First-principles data

Compound	Space group	System	Functional	Remark	Result
Sr2CaAl9	R-3m	neutral Al vacancy (site 3 of 3), 48-atom cell, from the pure elements	DFT-r2SCAN	-	defect formation energy 1.0 eV
ordered W0.25Mo0.75Se0.75Te1.25	P3m1	-	LAK	-	calculated largest E_g near the Fermi energy 0.251 eV; calculated energy separation between the highest filled and lowest empty states 0.251 eV
WTiC2	P31m	(10-10) surface, 5.9 Å film	DFT-HSE06	-	workfunction 5.2 eV
La2WO6	P21/c	neutral La vacancy, 36-atom cell	DFT-PBEsol	doubtful: two programs disagree under PBEsol	net μ_spin per cell 1 μ_B
Ag7In3	C2/m	-	r2SCAN+D3(BJ)-ATM	-	volume 18 Å³/atom
Cr5BSi3	P63/mcm	point defect Ti_Cr (8-fold site), 1 in 20	SevenNet-0 (machine-learned potential)	-	substitution energy -0.9 eV
KSnH	Ama2	(100) surface, 14.0 Å film	SCAN	-	electron affinity 2.6 eV
Ti2FePtSb2	Fdd2	point defect Si_Sb, 1 in 8	TPSSh	doubtful: the k-mesh, or the interpolation on it, may be too coarse	calculated largest E_g near the Fermi energy 0.389 eV; maximum local spin moment 1.151 μ_B
CaCu2O3	Pmmn	-	DFT (LDA)	-	density of states within about 0.4 eV of the Fermi energy 0.274 states/eV per atom
ordered Sn0.1Ge0.9	I-4m2	neutral point defect V_Ge (site 1 of 5), 30-atom cell, Ge-rich	DFT-r2SCAN	-	defect formation energy 2.9 eV
Rb2LiInF6	Fm-3m	K substituting for Rb, 1 in 8	DFT-PBEsol	-	substitution energy 0.0 eV
L12 FePd3	Pm-3m	-	DFT (LDA)	-	volume 14 Å³/atom
WSnS2Se2	Cm	isolated sheet, 1 layer	r2SCAN-L	doubtful	workfunction 5.7 eV
(110)-oriented VMo3 surface	Fm-3m	8.7 Å film	HISS	doubtful: it includes the strain energy of another functional's geometry	surface energy γ 3.4 J/m²
Ge14Sb2Se19	P1	middle pair	BEEF-vdW	-	density of states within about 0.4 eV of the Fermi energy 0.439 states/eV per atom
V3Te2	I4/mmm	-	HISS+SOC	-	calculated band-gap energy 0.0 eV